First-principles data

crystal, symmetry, system, functional, result
rhombohedral Zr6Tc3Ni13Si7, "R3m, no. 160", -, r²SCAN, calculated band gap 0.0 eV
orthorhombic ThTeS, "Pnma, no. 62", -, r²SCAN, calculated band gap 0.5 eV
trigonal Pb2Sc4N3, "P-3m1, no. 164", -, r²SCAN, density 7.04 g/cm³; energy above competing phases 87 meV/atom; cohesive energy 5.49 eV/atom; states at Fermi level 0.44 per eV per atom
rhombohedral Th4C3N, "R-3m, no. 166", (01-18)-oriented surface, the study of adsorption in HSE06 (starting from r2SCAN's structures), adsorption energy of H by HSE06 -0.56 eV